With PBEsol, we obtain for a (331) slab of PaAu2Sn (Fm-3m, cubic) a surface energy of 1.14 J/m2.

With r²SCAN, we obtain for a (-111) slab of Ca6La6ScGa6Al6Hf6SbO48 (P1, triclinic) (remark: may be polar) a surface energy of 1.45 J/m2.

Calculations on the (011) surface of CdZnAs4 (Pc) with r2SCAN+rVV10 yield a surface energy of 0.63 J/m2.

Calculations on a (001) slab of Ga3AsS3 (Cm, monoclinic) with r2SCAN+rVV10 yield a surface energy of 0.72 J/m2.

Calculations on a (210) slab of Ac2InGe2 (P4/mbm, tetragonal) with PBEsol yield a surface energy of 0.84 J/m2.

Calculations on a (110) slab of HfTiNi2Ge2 (P-4m2, tetragonal) (no spin) with r²SCAN yield a surface energy of 2.29 J/m2.

Calculations on the (3-1-21) surface of Os4AlSi3 (R3) with r²SCAN yield a surface energy of 2.60 J/m2.

With r2SCAN+U, we obtain for a (110) slab of AlTiSbO6 (P42nm, tetragonal) a surface energy of 1.14 J/m2.

With r²SCAN, we obtain for a (100) slab of Zn6Sn3P8 (P-4m2, tetragonal) a surface energy of 0.76 J/m2.

With r²SCAN, we obtain for a (0001) slab of Ti2V2AlC3 (P63/mmc, hexagonal) a surface energy of 2.44 J/m2.

Calculations on a (10-1) slab of LiGeNbO5 (P21/c, monoclinic) with r2SCAN+rVV10 yield a surface energy of 1.08 J/m2.

Calculations on a (111) slab of Nb6RhAl (Pm-3, cubic) with r²SCAN yield a surface energy of 2.35 J/m2.

Calculations on the (10-1) surface of Pb2S3 (C2/m) with r2SCAN+rVV10 yield a surface energy of 0.34 J/m2.

With r²SCAN, we obtain for a (112) slab of Bi2Ti2O7 (P41, tetragonal) a surface energy of 0.71 J/m2.

With r²SCAN, we obtain for the (100) surface of Li2BaSiS4 (I-42m) a surface energy of 0.50 J/m2.

With r²SCAN, we obtain for a (116) slab of NiCu3Be4 (I4/mmm, tetragonal) (no spin) a surface energy of 2.13 J/m2.

With r2SCAN+rVV10, we obtain for a (103) slab of CdGa2SiAs4 (I-42m, tetragonal) a surface energy of 0.88 J/m2.

Calculations on a (110) slab of Mg3Rh4Al (I41/amd, tetragonal) with r²SCAN yield a surface energy of 1.85 J/m2.

Calculations on a (10-12) slab of Sc2SiBSe (P-6m2, hexagonal) with r²SCAN yield a surface energy of 1.24 J/m2.

Calculations on a (0001) slab of ThCu2P2 (P-3m1, trigonal) with r2SCAN+rVV10 yield a surface energy of 0.86 J/m2.

Calculations on the (111) surface of monoclinic NaSbS2 (C2/c) with r²SCAN yield a surface energy of 0.26 J/m2.

With r2SCAN+rVV10, we obtain for the (110) surface of Ag3Ge2Si3P6 (I-43m) a surface energy of 1.25 J/m2.

With r²SCAN, we obtain for a (01-12) slab of Y2InBi3 (P-3m1, trigonal) a surface energy of 0.37 J/m2.

With r²SCAN, we obtain for a (01-11) slab of CaFe2As2 (P-3m1, trigonal) a surface energy of 0.48 J/m2.

Calculations on a (111) slab of LiBaO (P4/nmm, tetragonal) with r²SCAN yield a surface energy of 0.42 J/m2.

With r²SCAN, we obtain for a (001) slab of ZrCdTl6 (P4/mmm, tetragonal) a surface energy of 0.33 J/m2.

With r2SCAN+rVV10, we obtain for the (011) surface of Si2TeSe3 (C2) (remark: may be polar) a surface energy of 0.64 J/m2.

With r²SCAN, we obtain for a (210) slab of La3CuAs2Te2 (Fdd2, orthorhombic) a surface energy of 0.77 J/m2.

With r²SCAN, we obtain for a (10-17) slab of Sc8O7N (R-3m, rhombohedral) a surface energy of 1.29 J/m2.

With r²SCAN, we obtain for a (11-20) slab of Cu4Hg2Zn (R-3, rhombohedral) (remark: perhaps lowered by a distortion) a surface energy of 0.96 J/m2.

With r²SCAN, we obtain for a (100) slab of Co7ZnB4 (Amm2, orthorhombic) a surface energy of 2.54 J/m2.

Calculations on a (103) slab of CoAl5Te3O18 (P42nm, tetragonal) (no spin) with r²SCAN yield a surface energy of 1.58 J/m2.